perovskite (BaTiO₃)_8 cell with La occupying 1 and Li occupying 1 of the Ba positions, lowest arrangement found, stress-free, space group P4mm; r²SCAN+rVV10 (remark: not checked against measurements); mean titanium–ligand distance: 1.950 Å; shortest Ti–ligand distance: 1.818 Å; ECN of Ti: 5.4; maximum deviation of titanium from its ideal crystallographic position: 0.22 Å; maximum deviation of oxygen from its ideal crystallographic position: 0.15 Å
a (100) superlattice of anatase TiO2 and SnO2, 2 and 2 cation planes in turn, stress-free, space group Pmna; r²SCAN+rVV10 (remark: not checked against measurements); mean titanium–ligand distance: 1.961 Å; shortest Ti–ligand distance: 1.867 Å; ECN of Ti: 5.7; maximum deviation of titanium from its ideal crystallographic position: 0.10 Å; mean tin–ligand distance: 2.037 Å; shortest Sn–ligand distance: 2.010 Å
polar o-ZrO₂ co-doped on the cation sublattice with Ge (3.12%) and Ti (3.12%), stress-free, one quasi-random Zr30GeTiO64 cell; r²SCAN+rVV10; mean Ti bond length: 1.989 Å
anatase TiO2 with 3 P for Ti and 1 Li for Ti in 16 formula units, lowest arrangement found, stress-free, space group P1; r²SCAN+rVV10 (remark: not checked against measurements); mean titanium–ligand distance: 1.917 Å; shortest Ti–ligand distance: 1.760 Å; ECN of Ti: 5.2; maximum deviation of titanium from its ideal crystallographic position: 0.57 Å; mean phosphorus–ligand distance: 1.534 Å; shortest P–ligand distance: 1.502 Å